Compound	System	Functional	Remark	Singlet energy relative to the triplet (without ZPE) [eV]
gaseous NiOBr⁻	triplet, anion of: bromooxonickel	r2SCAN-D4//ωB97X-D3(BJ)	the singlet is spin-contaminated, so the true gap is probably about twice this	0.44
gaseous IrMeCl2	name: dichloro(methyl)iridium	PBE0-D3(BJ)//ωB97X-D3(BJ)	the singlet is spin-contaminated, so the true gap is probably about twice this	0.29
gaseous IrF3Cl⁻	triplet, anion of: chlorotrifluoroiridium	r2SCAN-D4//ωB97X-D3(BJ)	the singlet is spin-contaminated, so the true gap is probably about twice this	0.33
gaseous PdOF⁻	triplet, anion of: fluorooxopalladium	ωB97M-V//ωB97X-D3(BJ)	the singlet is spin-contaminated, so the true gap is probably about twice this	0.38